GGA-PBEsol predicts that Cs2CaCd2Se4 [C2/m, No. 12] (-3% biaxial strain in the (010) plane) has a theoretical band gap of 1.4 eV.

GFN1-xTB (tight binding) gives Ga5As4Sb [R3m] (at 6 GPa) a V/N of 23 Å³/atom.

PET-OMAD-S (machine-learned potential) gives TaSn [P213] an arithmetic mean of the Voigt and Reuss shear moduli of 29.11 GPa, an aggregate Young's modulus Y (VRH) of 82.10 GPa, an elastic constant C11 of 250.7 GPa, an elastic constant C12 of 103.0 GPa, an elastic constant C44 of 13.77 GPa and a Poisson's ratio (Voigt–Reuss–Hill average) of 0.410.

AM05 predicts that Cs2PbClBr5 [I4mm, No. 107] has a lowest ω_opt(Γ) (< 0 if imaginary) of 19.81 cm^-1.

HSE gives Ag4Al4S5O3 [P1, No. 1] a theoretical band gap of 2.0 eV.

SevenNet-0 (machine-learned potential) gives MgCdZn2O4 [Cmmm, No. 65] (+2.25% shear strain between [010] and [001]) an E_strained − E_unstrained of 0.622 meV atom⁻¹ and a shear component of the stress tensor of 0.860 GPa.

r2SCAN+D4+SOC predicts that HgZn3SeTe3 [Amm2, No. 38] has a V/N of 28 Å³/atom.

PET-OMat-S+D3(BJ) (machine-learned potential) gives Bi7SbSe12 [Pm, No. 6] a ΔH_f of -0.4 eV per atom.